Simulation summary

* BaSrCaPbSe4 (P1): B1WC (remark: doubtful: it includes the strain energy of another functional's geometry) ΔE relative to the P2/m configuration -6.831 meV/atom
* La$_{4}$GePTe$_{2}$ (Imma, no. 74), Imma configuration, 62% heteroatomic pairs: DFT-HSE06 (remark: doubtful: it includes the strain energy of another functional's geometry) ΔE relative to the P2/m configuration 37.69 meV/atom
* MgPbSn$_{2}$Te$_{4}$ (Cmmm, no. 65): GAM ΔE relative to the P2/m configuration -13.72 meV/atom
* Pb$_{4}$BiSbBr$_{2}$ (P$\bar{1}$, no. 2): LAK (remark: doubtful: it includes the strain energy of another functional's geometry) ΔE relative to the P2/m configuration 71.96 meV/atom
* ZrSnPt2Se8 (P1): DFT (LDA) (remark: doubtful: it includes the strain energy of another functional's geometry) ΔE relative to the P2/m configuration -19.57 meV/atom
* SrCd$_{2}$YTe$_{4}$ (Imma, no. 74), Imma configuration, 62% heteroatomic pairs: r2SCAN-L (remark: doubtful: it includes the strain energy of another functional's geometry) ΔE relative to the P2/m configuration 0.916 meV/atom
* CoPtSe$_{4}$ (C2/m, no. 12): SOGGA11 (remark: doubtful: it includes the strain energy of another functional's geometry) ΔE relative to the P2/m configuration 0.503 meV/atom
* Ca2AgSbS4 (Imma), Imma order with 46% unlike pairs: MACE-MPA-0 (machine-learned potential) ΔE relative to the P2/m configuration 0.717 meV/atom
* SrMgNiPdSi2 (P21/m): MS-PBEl (remark: doubtful: it includes the strain energy of another functional's geometry) ΔE relative to the P2/m configuration 0.961 meV/atom
* ScAgSn$_{2}$Se$_{4}$ (P1, no. 1): DFT-PBEsol ΔE relative to the P2/m configuration -21.94 meV/atom
* Y$_{4}$AuAsSe$_{2}$ (P$\bar{1}$, no. 2): BEEF-vdW (remark: doubtful: it includes the strain energy of another functional's geometry) ΔE relative to the P2/m configuration -7.960 meV/atom
* Ga2SeS (R3m), R3m order with 33% unlike pairs: PBEsol+D3(BJ) (remark: doubtful: it includes the strain energy of another functional's geometry) ΔE relative to the P2/m configuration 6.239 meV/atom
* PbCdSn$_{2}$Se$_{4}$ (Imma, no. 74): HSE12s (remark: doubtful: it includes the strain energy of another functional's geometry) ΔE relative to the P2/m configuration -0.058 meV/atom
* InSbSe$_{4}$ (P2/c, no. 13): HSE06+D3(BJ) (remark: doubtful: it includes the strain energy of another functional's geometry) ΔE relative to the P2/m configuration -39.88 meV/atom
* SrCaSnGeSe4 (P1): r2SCAN+rVV10 ΔE relative to the P2/m configuration -26.11 meV/atom
* SrMgSn2Se4 (Cmmm): DFT-PBEsol ΔE relative to the P2/m configuration -66.48 meV/atom
* ordered Sc$_{0.75}$Al$_{0.25}$N (P2$_{1}$/m, no. 11): DFT-r2SCAN ΔE relative to the P2/m configuration -24.71 meV/atom
* LiNaBi$_{2}$Te$_{4}$ (Imma, no. 74), Imma configuration, 46% heteroatomic pairs: DFT-PBEsol ΔE relative to the P2/m configuration 0.106 meV/atom
* orthorhombic Sc4AsTeSeS (Imma), Imma site ordering, fraction of unlike pairs = 100%: SCAN (remark: doubtful: it includes the strain energy of another functional's geometry) ΔE relative to the P2/m configuration 6.687 meV/atom
* ordered Ta$_{0.5}$Nb$_{0.5}$C (P2/m, no. 10), P4/mmm configuration: PET-MAD-S 1.6 (machine-learned potential) ΔE relative to the P2/m configuration 4.042 meV/atom
* PbSn2HgSe4 (Imma), Imma order with 62% unlike pairs: TM (remark: doubtful: it includes the strain energy of another functional's geometry) ΔE relative to the P2/m configuration 1.175 meV/atom
* Y$_{4}$SiGeTe$_{2}$ (Imma, no. 74), Imma configuration, 46% heteroatomic pairs: PET-OMAD-S (machine-learned potential) ΔE relative to the P2/m configuration 2.001 meV/atom
* Ni$_{2}$Co$_{3}$RuSi$_{4}$ (C2/m, no. 12): GFN1-xTB (tight binding) ΔE relative to the P2/m configuration -59.69 meV/atom
* Cr2TaNbC4 (Imma), Imma order with 62% unlike pairs: DFT-PBEsol (remark: not the ground state) ΔE relative to the P2/m configuration 42.44 meV/atom, ν$_{VRH}$ 0.230, longitudinal wave velocity of the polycrystalline aggregate 7.536 km/s, transverse acoustic velocity v$_{T}$ in polycrystalline form 4.463 km/s, Debye characteristic temperature from elastic data 687.0 K